First-principles data

[HISS] vacant O site in amorphous InGaZnO4 (3 K/ps quench), 168-atom sample no. 6 (remark: a learned potential made the glass; not checked against measurements): EC − ε(+2/0) with each charge state at its lowest-energy site = 0.08 eV